First-principles data

| compound | space group | system | theory | remark | result |
|---|---|---|---|---|---|
| ordered Cd0.5Mg0.5Cl2 | No. 82 | - | MACE-MPA-0 (machine-learned potential) | doubtful: it relaxed to a cell whose proportions differ from the given one's by over 8% | bulk modulus K 5 GPa |
| In4Al2P3Sb3 | Cm | - | PBE | - | E_form -0.16 eV per atom |
| ZrAl2 | Fd-3m | - | PBEsol | doubtful: differences from other cells or methods may come from unequal k-meshes, smearings or other settings | modulus of rigidity (Hill average) 97.55 GPa; polycrystalline Young's modulus (Hill) 230.4 GPa; elastic tensor component C11 256.8 GPa; elastic tensor component C12 52.24 GPa; elastic tensor component C44 94.54 GPa; Hill-averaged Poisson ratio 0.181 |
| YbMg2Bi2 | No. 164 | biaxially strained by +1.2% in the (0001) plane | PBE | 4f levels left out | energy relative to the unstrained structure 2.127 meV/atom; ⟨σ∥⟩ (tension positive) 0.936 GPa |